Formula & Space group & Functional & Result \\
\hline
Sr₂(O₂)F₂ & C2/m, #12 & diffusion Monte Carlo on cohesion (with LDA's fixed nodes) & cohesive energy by diffusion Monte Carlo 4.91 eV per atom \\
Rb3BS3 & P21/c & diffusion Monte Carlo on cohesion (with LDA's fixed nodes, against r2SCAN) & correction by diffusion Monte Carlo to the cohesive energy 0.04 eV per atom \\